| Compound | Symmetry | System | Theory | Remark | log₁₀ cv for 50% Br trapping at 100 °C (cv in vacancies per host atom) | log₁₀ cv for 50% Br trapping at 400 °C (cv in vacancies per host atom) | log₁₀ cv for 50% Br trapping at 800 °C (cv in vacancies per host atom) |
|---|---|---|---|---|---|---|---|
| Ti5Si3 | P63/mcm | Br trapped at a vacancy of Si | r2SCAN+rVV10 on rescaled r2SCAN geometries | not checked against measurements | -29.1 | -16.7 | -10.9 |